First-principles data

[LDA] sodium aluminum sulfide NaAlS2 [No. 5]: formation energy = -1.21 eV/atom
[HSE06] intermetallic Nb2Ru [No. 164]: lowest optical phonon at the zone centre (negative if imaginary) = 183.7 cm⁻¹